DFT results

| Compound | System | Method | Remark | Equilibrium charge state over the entire bandgap of amorphous In3GaZn2O8 [e] |
|---|---|---|---|---|
| oxygen vacancy with incorporated hydrogen near the interface between amorphous HfO2 and the amorphous In3GaZn2O8 beneath it | in the amorphous In3GaZn2O8, 0.5 Å away from interface 2 | DFT (r2SCAN) | one site in one model; shallow levels aren't counted; the passivant doesn't stay bonded at the defect; includes a wider rearrangement of the stack | 3 |
| interstitial H near the interface of amorphous Al2O3 on amorphous In3GaZn2O8 | 5.3 Å into the amorphous In3GaZn2O8 from interface 1, bonded to 1 O at charge +1, bonded to 1 In + 1 Zn at charge -1 | hybrid DFT (HSE06) | one site in one model; shallow levels aren't counted | 1 |